Computed values

rev-vdW-DF2 predicts that the reaction IrCp(CO)2* → Ir(CO)2* + (Cp)* on Ir(111) (remark: this method puts whole depositions too far uphill) has an energy of reaction with all species adsorbed separately of -0.21 eV.

RPBE//rev-vdW-DF2 gives the dissociation of adsorbed AlBr into adsorbed Al and Br on the Al-terminated Al3Ta(110) surface (remark: this method puts whole depositions too far uphill; the surface itself rearranges) an energy of reaction with all species adsorbed separately of -0.36 eV.